Computed values

crystal & symmetry & theory & remark & formation energy per atom [eV atom⁻¹] \\
\hline
TiWGeSi3 & P4mm & HSE06 hybrid DFT & - & -0.28 \\
Zn2InPN4 & Pmn21 & AM05 & doubtful: it includes the strain energy of another functional's geometry & -0.33 \\
HfZrCu & P4/mmm & HSE06 hybrid DFT & - & -0.13 \\
NbPd$_2$Al & P4/mmm & AM05 & - & -0.63 \\
SrSc$_3$Zn$_2$ & P4/mmm & r2SCAN meta-GGA & - & -0.13 \\
CaCd$_5$P$_4$ & P$\bar{3}$m1 & PET-OMat-S (machine-learned potential) & - & -0.27 \\
RhCo$_7$ & Fm$\bar{3}$m & rSCAN & doubtful: it includes the strain energy of another functional's geometry & 0.00 \\
LaAuMgSb$_2$ & P3m1 & HSE06 hybrid DFT & - & -0.84 \\